- amorphous SiO2 with 4.1 OH per nm², MoCl5 adsorbed on a full inhibitor layer of phenylphosphonic acid (bound by PhPO3H2 + OH* → PC6H6O3* + H2O; 3.4 per nm²), less one molecule per cell,, 1.45 nm² cell: rev-vdW-DF2//r²SCAN+rVV10 (remark: not checked against measurements; one patch of a glass that a learned potential made; the slab has a lower form) E$_{ads}$ of the molecule (negative = bound) -1.55 eV